With ωB97M-V/SMD//B3LYP-D4 with no outer waters, we obtain for [Ga(C₆H₄O₂)₃]3- (solvent: water) (octahedral, singlet, ligand bound by 6 phenolic O; ligand, in any protonation state: catecholate) a Ga–ligand phenolic O Wiberg bond index of 0.43.